The C_O-Ge_Zr complex in monoclinic zirconium dioxide (space group #14) (energetically preferred configuration in each charge state) was studied in DD-r2SCAN (remark: not checked against measurements), where its lowest principal value of the defect elastic dipole, q = +4, Fermi energy at the valence-band maximum (expansion positive) equals -5.5 eV, its middle eigenvalue of the elastic dipole tensor, charge state +4, EF at the valence band maximum (positive for lattice expansion) equals 10.4 eV and its largest eigenvalue of the defect force-dipole tensor at charge +4, with the Fermi level at the valence band edge (positive when the defect expands the lattice) equals 20.3 eV.
Within DFT-r2SCAN, Y-doped Σ5 (210)[001] symmetric tilt grain boundary of bcc Mo (solute coverage of one atom per 0.89 nm²) (remark: this method missed its lab check) is found to have a solute segregation energy to the lowest-energy site from a substitutional site in bulk Mo (negative if bound) of -1.54 eV.
The etch step (*GeH)(*Si)2Si(OH) + H2O(g) → (*GeH)(*Si)Si(OH)2 + *SiH (H2O breaking the Si-Si back bond) on Si0.5Ge0.5(100), with OH on each dimer's Si and H on its Ge, on alternate sides of the row (at a site where one Si atom starts bonded to O at 1.66, Si at 2.35, Si at 2.37, Ge at 2.47 Å, 1.22 nm² cell) was studied in r2SCAN+rVV10 (remark: one random arrangement of the alloy), where its interatomic Si-O distance in the activated complex (bond made by the reaction) equals 1.84 Å, its interatomic Si-H distance in the activated complex (bond made by the reaction) equals 2.12 Å, its oxygen-hydrogen distance in the transition-state geometry, for the bond that breaks equals 1.03 Å, its Si-Si interatomic distance at the saddle point, a bond the reaction breaks equals 3.12 Å and its lower bound on the imaginary-mode wavenumber of the transition state equals 188 1/cm.
the reaction AlH(CH3)2* → AlH(CH3)* + CH3* on Al-terminated RuAl(100) precovered with 14.9 Al per nm² (1.07 nm² cell) was studied in harmonic transition-state theory on rev-vdW-DF2 (remark: this method missed its lab check on clean surfaces' barriers; the barrier may be too high, as the path starts above the reactants' lowest state; the layer is metastable; further bonds break past the saddle), where its log10 of the forward rate coefficient in s⁻¹ at 200 °C equals 7.0, its log10 of the forward rate coefficient in s⁻¹ at 300 °C equals 7.8, its log10 of the forward rate coefficient in s⁻¹ at 400 °C equals 8.4, its log10 of the reverse reaction rate per site in s⁻¹ at unit coverages and 300 °C equals 7.0 and its log10 of the fraction of gas-phase collisions with the surface that lead to reaction at 300 °C equals 0.0.
Within DFT-r2SCAN, chlorine incorporated in place of oxygen in an amorphous oxide of In, Ga and Zn in the atomic ratio 3:2:1 (oxygen position formerly bound to one gallium (1.97 Å) and three indium atoms (2.12, 2.19, 2.22 Å)) (remark: a learned potential made the glass; not checked against measurements; one site in one model) is found to have a Fermi level, counted upwards from the conduction band minimum, at which the ion takes two electrons and parts into a neutral O vacancy and a distant ion (charge +1) of 0.45 eV.
InAs (F-43m) with Hg on 1.56% of the In sites (2.8×10²⁰ cm⁻³) (periodic array of neutral dopants, at the undoped r2SCAN+rVV10 lattice, no spin-orbit coupling) was studied in LAK on r2SCAN geometries (remark: not checked against measurements), where its change in energy with doping of the lowest level arising from valence band edge splitting equals -0.323 eV, its spectral weight of the lowest sublevel of the split valence band edge equals 9 %, its doping-induced shift of the second-lowest sublevel of the split valence band edge equals 0.077 eV and its Bloch spectral weight of the second level of the split VBM in order of increasing energy equals 90 %.
The band of the free N-H stretch of hydrogen-bonded NH2 bonded to Hf and Si (one mode per cell) at the reacting site after the step N-H* + HfBr4 → N-HfBr3* + HBr on β-Si3N4(0001) covered with NH2 (6.0 nm⁻²) and NH (6.0 nm⁻²) (1.5 nm² supercell) was studied in DFT-PBEsol (remark: the product may have lower forms), where its mean bond distance of the stretching bonds equals 1.032 Å.
A Mo atom (bonded to 2 O and 2 Cl, and to 2 Pt of the surface) of intact adsorbed MoO2Cl2 on bare (111)-oriented platinum surface (at a coverage of 0.94/nm²) was studied in r2SCAN ΔSCF on r2SCAN+rVV10 geometries (remark: not checked against measurements; partly dissociated, with a bond stretched by over 18%; less sure for a transition metal in a compound), where its Mo 3d5/2 CLS (reference: Mo bonded to 2 O and 2 Cl in MoO2Cl2 gas, adsorbate-free surface WF added) equals -4.00 eV, its Mo 3d5/2 core-level shift excluding final-state screening (vs. Mo coordinated to 2 O and 2 Cl in MoO2Cl2 gas, adsorbate-free substrate work function added) equals -0.35 eV and its final-state (screening) part of the Mo 3d5/2 shift (relative to Mo bonded to 2 O and 2 Cl in gaseous MoO2Cl2, after adding the adsorbate-free surface's work function) equals -3.65 eV.
Cr solute in dimolybdenum carbide (space group #60) (rich limits from the elemental reference phases or the onset of spontaneous vacancy formation, neglecting secondary compound phases) was studied in PBEsol on r2SCAN geometries (remark: the same calculation in r2SCAN missed its lab check), where its activation energy for Mo-vacancy-mediated diffusion at equilibrium under Mo-rich conditions, referenced to the most stable site equals 5.59 eV and its Q (V_Mo mechanism, equilibrium, C-rich, from the most stable site) equals 5.29 eV.
Within r2SCAN+rVV10, the ligand transfer F* + Al(CH3)3 → CH3* + AlF(CH3)2, which hands CH3 to a top Hf atom (originally bonded to 5 F and 3 O; already with 2 CH3 in place of as many F) on fluorinated (-111) facet of m-HfO2 carrying 18.3 F per square nanometre (surface unit cell of 1.31 nm²) (remark: the saddle covers only part of the step; the starting surface has a lower form; the surface is metastable, as it has a lower form) is found to have a zero-point vibrational energy correction to the barrier from the adsorbed state of 0.04 eV and a ZPE correction to ETS (referenced to separated reactants) of 0.08 eV.
An ordered monolayer of the phosphonic acid C12H27O3P (R-PO(OH)2 → RPO3H* + ½ H2, R = dodecyl) on bare (110)-oriented tantalum surface (3.72 molecules/nm², 2 per cell) was studied in BEEF-vdW on rev-vdW-DF2 geometries (remark: this kind of calculation missed its lab check; such changes were mostly too negative), where its work function shift ΔΦ on coating equals -2.30 eV.
The band of the Si-O stretch of O bonded to two Al and Si (mixed with the bend of OH bonded to two Al; skeletal bend at Si bonded to three C and O; one mode per cell) at the reacting site before the step O-SiMe3* + TiCl4 → O-TiCl3* + SiMe3Cl (earlier: SiMe3(NMe2) binds at O-H and loses NMe2 as HNMe2) on OH-terminated α-Al2O3(0001) with 15.3 bridging OH nm⁻² (1.4 nm² supercell) was studied in r2SCAN+rVV10 (remark: not checked against measurements), where its IR band intensity per simulation cell (electric field along the surface normal) equals 98 km/mol.
Within PBE0-D3(BJ)/SMD//B3LYP-D4, the aqueous cleavage of the Si-Si bond of SiH-Si at a corner of a ten-atom cage cut from silicon and capped with H, as on a (111) face (a cluster model of silicon) by acid hydrolysis with H3O⁺ (3 explicit H2O added, c(etchant) = 1 mol/L, alternative path other than the lowest found, dissociative) (remark: this method missed its lab check; rough, as a constrained structure stands in for a saddle; probably too high, as the hydronium must stay beside the bond) is found to have a Gibbs energy of activation at 25 °C taken as the largest increase from the reactants or any preceding minimum of 209.8 kJ mol⁻¹.
Within DFT-r2SCAN, an O atom (bonded to 3 Ga; 3.57 Å from the defect) at interstitial H (charge -1; as H on metal; nearest metals Ga at 1.6 Å, Ga at 2.3 Å, Ga at 2.4 Å, Ga at 2.8 Å and Ga at 3.0 Å) in amorphous In-Ga-O with In:Ga = 1:5 (remark: such values missed their lab check; a learned potential made the glass; usually not the lowest form at this charge) is found to have a ¹⁷O QCC (C_Q) of 4.93 MHz and an EFG asymmetry parameter η of 0.53.
Within DFT-HSE06, the N_O-Sc_Hf complex in HZO (space group #7) (polar orthorhombic phase, Hf and Zr in alternate (001) planes, charge +3, spin 1/2, on the O site with 2 Hf and 1 Zr at a mean 2.11 Å, about C1 symmetry, nucleus: O with 1 N at 1.35 Å, 1 Sc at 2.25 Å and 2 Zr at 2.31 to 2.45 Å, 1.35 Å from the atom with the most spin) is found to have a p-projected spin magnetization within the atom's PAW sphere of 0.109 electrons.
An ordered monolayer of the amine C12H27N (R-NH2 → RNH2*, R = dodecyl) on bare AlN(10-10) (3.24 molecules per nm², 1 per cell) was studied in rev-vdW-DF2 (remark: this kind of calculation missed its lab check; such tilts were far too large; protons moved, so the layer isn't quite the equation's product), where its inclination of the molecular tails to the surface normal equals 55 deg.
The band of the antisymmetric C-H stretch of CH3 bonded to N (the higher in wavenumber of 2 such; 2 modes per cell) at the reacting site before the step O-H* + O-SiMe2(NMe2)* → (O)2SiMe2* + HNMe2 (earlier: SiMe2(NMe2)2 binds at O-H and loses NMe2 as HNMe2) on amorphous InGaZnO4 surface with 6.9 OH groups per nm² (1.2 nm² supercell) was studied in r2SCAN+rVV10 (remark: one small patch, and a learned potential made the glass), where its mean bond distance of the stretching bonds equals 1.093 Å and its longitudinal Cartesian force constant between the bonded atoms equals 29.9 eV/Å².
the elementary step SiI3CH3* → CH3* + SiI3* over the Si termination of hexagonal MoSi2(10-11) was studied in RPBE//rev-vdW-DF2, where its apparent activation energy relative to the gas-phase reactant equals 1.85 eV.
TS3 of the acid hydrolysis of the Ge-O bond in Ge(OH)-OGeOH (a GeO cluster model) with H3O⁺ in water (3 further explicit waters, etchant at 1 mol/L, associative path; at this point: Ge-O forms) was studied in B3LYP-D4/C-PCM, where its distance between the central Ge and the leaving O equals 2.037 Å, its imaginary frequency magnitude equals 44 1/cm, its internuclear distance of the nascent Ge–O bond equals 3.081 Å and its ∠(incoming group···central atom–leaving group) equals 154 deg.
Within HSE06-D3(BJ)//r2SCAN+rVV10, the reaction OH* + aniline → NHPh* + H2O (surface group's replacement) on hydroxylated α-cristobalite SiO2(101) with 4.9 single silanols per nm² (surface cell area 1.63 nm²) (remark: not checked against measurements) is found to have a forward activation energy, maximum minimum-to-transition-state rise of 1.79 eV and an Ea,rev (largest minimum-to-saddle rise) of 1.11 eV.
Within DD-r2SCAN, the B_Ge-Sb_Ge complex in diamond-cubic germanium (energetically preferred configuration in each charge state) is found to have a relaxation volume in charge state 0 of -10.6 Å^3, a slope of the defect formation energy versus biaxial strain in the (001) plane (tensile positive) for charge state 0 of 63 meV/%, a strain sensitivity of the defect formation energy under [110] uniaxial tensile stress, signed minimum over orientations (q = 0) of 27 meV/% and a dE_f/dε for uniaxial stress ∥ [110] (ε > 0 in tension, q = 0, max. over orientations) of 35 meV/%.
An O atom (bonded to 3 In; 1.54 Å from the defect) at an O vacancy (charge +2; the missing O was bonded to 3 In; nearest metals In at 1.8 Å, In at 2.1 Å, In at 2.5 Å, In at 3.3 Å and Ga at 3.3 Å) in amorphous In-Ga-O with In:Ga = 2:1 was studied in LAK on r2SCAN geometries (remark: such values missed their lab check; a learned potential made the glass; includes a lasting rearrangement of the glass), where its ¹⁷O QCC (C_Q) equals 4.53 MHz.
tantalum mononitride(10-10) (space group #189) (ε-phase structure, 18.0 Å slab, with a stepped cut in a cell of 2.91 × 10.40 Å, on one of the slab's two faces, for the Ta atom 1.95 Å below the outermost atom) was studied in DFT-r2SCAN (remark: r2SCAN probably overstates the clean faces' magnetism; may depend on the slab's thickness), where its Bader effective charge Q equals 1.71 e and its shortest tantalum-nitrogen distance equals 2.164 Å.
Within DFT-HSE06, N on O's site next to N on O's site in HfSiO4 (space group I41/amd) (charge -1, spin 1/2, about C1 symmetry, nucleus: Si with 3 O at 1.62 to 1.63 Å and 1 N at 1.70 Å, 1.7 Å from the atom with the most spin) (remark: this charge is never the stable one) is found to have an integrated spin magnetization in the atom's Voronoi volume of 0.013 electrons, a spin-up minus spin-down s occupation in the atom's PAW sphere of -0.003 electrons, a p-projected spin magnetization within the atom's PAW sphere of -0.003 electrons and a d-orbital spin population in the atom's PAW sphere of 0.009 electrons.
zincblende ZnO with 4.17% Y and 2.08% charge-compensating vacancies on the cation sublattice (no applied stress, one SQS realization with cell contents Zn45Y2O48) was studied in DFT (LDA) (remark: the same calculation in HSE06 missed its lab check), where its computed energy gap (counting any defect levels) equals 0.89 eV.
gaseous MnCp(CO)(SMe2) (name: carbonyl(cyclopentadienyl)(dimethyl sulfide)manganese) was studied in G0W0@ωB97X-D3(BJ)//ωB97X-D3(BJ) (remark: not checked against measurements), where its ionisation energy of occupied level 7, counted from the highest, degenerate levels grouped equals 8.8 eV, its ionisation energy of occupied level 8, counted from the highest, degenerate levels grouped equals 9.5 eV, its ionisation energy of occupied level 9, counted from the highest, degenerate levels grouped equals 9.9 eV, its ionisation energy of occupied level 10, counted from the highest, degenerate levels grouped equals 10.0 eV, its ionisation energy of occupied level 11, counted from the highest, degenerate levels grouped equals 12.3 eV and its ionisation energy of occupied level 12, counted from the highest, degenerate levels grouped equals 12.4 eV.
Within rev-vdW-DF2, stepped Rh(211) with one Rh atom at a depth of 0.7 Å replaced by Nb is found to have a Nb z-coordinate relative to the top atoms of the clean slab (positive towards vacuum) of -0.68 Å, a displacement Δr of Nb from its nominal lattice site of 0.06 Å, a shortest Nb–Rh distance of 2.60 Å, a net charge on niobium (Bader partitioning) of 1.31 e and a max. host atom displacement of 0.05 Å.
An unsupported nanowire of diameter 0.44 nm with its axis along [0001], made of titanium (space group #194) (4-atom repeat unit) was studied in PBEsol on rescaled r2SCAN geometries (remark: not checked against measurements), where its excess energy with respect to bulk at 0 K equals 2.366 eV/atom and its excess energy per unit nominal surface area at 0 K equals 2.44 J m-2.
Within DFT-r2SCAN, a Zn atom (neighbours O at 1.94, 1.94 and 2.05 Å; H at 1.62 Å; nearest metal Zn at 2.93 Å; 1.62 Å from the defect) at an O vacancy holding one H (charge -1; as H on metal; the missing O was bonded to 5 Zn; nearest metals Zn at 2.0 Å, Zn at 2.0 Å, Zn at 2.2 Å, Zn at 2.4 Å and Zn at 2.5 Å) in amorphous Ga-Zn-O with Ga:Zn = 1:5 (remark: not checked against measurements; a learned potential made the glass; it may ionize in a larger cell; metals trap two of the electrons, and in HSE06 such forms are almost never as stable as charge +1; without the cell's charged background, about 0.2 eV higher per unit of positive charge; with the core hole its sign may differ) is found to have a Zn 1s XPS binding energy shift (initial-state approximation) referenced to the mean of all Zn sites in the defect-free film of 0.29 eV and an initial-state Zn 1s core-level binding energy shift relative to the same atom in the defect-free structure of 0.11 eV.
Within HSE06 ΔSCF, a Si atom (bonded to 4 C at 1.85 to 1.93 Å; 1.8 Å from the defect's centre; 1.4 Å into the 4H-SiC from the interface at the C face (000-1) of 4H-SiC) at a C dangling bond (backed by three Si) (charge 0; spin moment 1 μB; 1.0 Å into the 4H-SiC from the interface at the C face (000-1) of 4H-SiC) in a stack of SiO2/4H-SiC structure (polar faces) after nitridation (remark: atoms' shifts narrowly missed their lab check; one small model of the interface; the mean of any spin-split line; the frozen core made Si's shifts 12% too large in test molecules) is found to have a Si 2p binding energy shift with respect to the same atom without the defect of -0.04 eV.
the reaction Ni(CH2CHCH2)(Cp)* → Ni(CH2CCH2)(Cp)* + H* on Ni-terminated δ-Ni2Si(100) (axes b < a < c) precovered with 5.7 CH3 per nm² (1.05 nm² cell) was studied in harmonic transition-state theory on r2SCAN+rVV10//rev-vdW-DF2 (remark: the same calculation in rev-vdW-DF2 missed its lab check on clean surfaces' barriers; the layer rearranges into a higher form than its reference, and a lower one may exist; may be too fast, as any rise to the separated fragments isn't counted), where its log10 of the forward rate coefficient in s⁻¹ at 200 °C equals 5.3, its log10 of the forward rate coefficient in s⁻¹ at 300 °C equals 6.6 and its log10 of the forward rate coefficient in s⁻¹ at 400 °C equals 7.6.
Within LAK on r2SCAN geometries, the 4H polytype of SiC (P6₃mc) with lead substituted for 6.25% of its carbon atoms (3.0×10²¹ dopants per cm³) (periodic supercell, dopant charge state q = 0, h site next to 4 Si, undoped r2SCAN cell parameters, site point group 3m, SOC not included) (remark: not checked against measurements; the structure may be peculiar to so small a cell; another form is close in energy, and other methods may prefer it; the doped cell is a semimetal) is found to have a valence-band shift ΔEv relative to the undoped crystal, aligned at the host cores of -0.343 eV, a valence-band-edge spectral weight after doping of 70 % and a proportion of the VBM wavefunction residing on Pb of 0.4 %.